Computed values

crystal, space group, theory, remark, magnetization M [Bohr magnetons per atom], observed
TiFe, "Pm-3m, No. 221", r2SCANh, -, 0.32, -
La4Cu6MnS10, "P-1, No. 2", vdW-DF-cx, -, 0.24, -
LaV2Al20, "Fd-3m, No. 227", r2SCANh, -, 0.02, -
Nb3Ir, Pm-3n, r2SCANh, -, 0.00, -
zircon-type ytterbium vanadate, -, r2SCAN+D3, -, 0.17, -
alpha-cobaltous iodide, "P-3m1, No. 164", PBE0, in its own antiferromagnetic order, 0.00, -
"spinel cobalt(II,III) sulfide", -, optB86b-vdW, -, 0.00, -
pentatitanium trisilicide, "P63/mcm, No. 193", PBE0, -, 0.00, -
D022 TaPd3, "I4/mmm, No. 139", B3LYP, -, 0.00, -
HfMo2, Fd-3m, DFT (LDA), -, 0.00, -
Ti2Ga, "P63/mmc, No. 194", MS2, -, 0.00, -
magnetite (Fe3O4), Fd-3m, LAK, -, 0.57, "saturation moment per atom = 0.586 μB (magnetite, 0 K)"
TaMn2 Laves phase, -, optB86b-vdW, in its own antiferromagnetic order, 0.00, -
rhombohedral bismuth iron oxide, "R3c, No. 161", rev-vdW-DF2, in its own antiferromagnetic order, 0.00, "BiFeO3 (perovskite): saturation moment per atom = 0.01 μB (in a saturating field, 5 K, weak ferromagnetism of canted antiferromagnet, epitaxial film, SQUID magnetometry)"
Sc5Sn3, "P63/mcm, No. 193", PBE0, -, 0.00, -
U3Si, I4/mcm, HSEsol, in its own antiferromagnetic order, 0.00, -